crystal; system; theory; remark; Co 2p3/2 chemical shift referenced to the substrate's own Co 2p3/2 line [eV]
bare (0001)-oriented cobalt surface; "surface Co atom (bonded to 9 Co, and to O and C of the adsorbate; 0.1 Å above the adsorbate-free surface's top heavy atom) beside the adsorbed product of the step OMe* → O* + CH3* (earlier: OMe is adsorbed alone), coverage 1.19 per nm²"; PBEsol ΔSCF on r2SCAN+rVV10 geometries; "the product may have lower forms; about the mean of a spin-split line"; -0.04